DFT results

When Mg2ZrSiO6 (R3) is calculated with r2SCAN meta-GGA, the density is 4.391 g/cm³, the mean distance to the nearest neighbour is 1.877 Å, the lattice constant a is 5.054 Å, the lattice constant c is 13.54 Å and the mean distance from the Si site to its 6 nearest neighbours is 1.818 Å.
We ran HSE06 hybrid DFT on CaCdCl6In2 (R3, rhombohedral) and found that its density is 3.346 g/cm³, its mean distance to the nearest neighbour is 2.769 Å, its lattice constant a is 7.464 Å, its lattice constant c is 18.36 Å and its mean distance from the Cd site to its 6 nearest neighbours is 2.651 Å.
When Al2Cu3NbRh2 (P3m1, trigonal) is calculated with r2SCAN meta-GGA, the density is 7.828 g/cm³, the mean distance to the nearest neighbour is 2.489 Å, the lattice constant a is 4.133 Å, the lattice constant c is 7.791 Å and the mean distance from the Rh site to its 11 nearest neighbours is 2.648 Å.
When Al3Ir2Ta (P4/mmm, tetragonal) is calculated with r2SCAN meta-GGA, the density is 12.37 g/cm³, the mean distance to the nearest neighbour is 2.625 Å, the lattice constant a is 2.940 Å, the lattice constant c is 10.04 Å and the mean distance from the Ir site to its 8 nearest neighbours is 2.583 Å.